{"formula": "trigonal PbSi5C6", "sg": "P3m1, No. 156", "xc": "DFT (PBEsol)", "formation energy [eV per atom]": 0.17}
{"formula": "orthorhombic Cu3NbS2Te2", "sg": "Cmm2, No. 35", "xc": "DFT (PBEsol)", "formation energy [eV per atom]": -0.27}